DFT results

Within rev-vdW-DF2, H atom transfer from adsorbed AlHI2 to the Al-terminated θ-CuAl2(001) surface, leaving AlI2* (remark: this method puts whole depositions too far uphill) is found to have a reaction energy with each species adsorbed separately of 0.06 eV.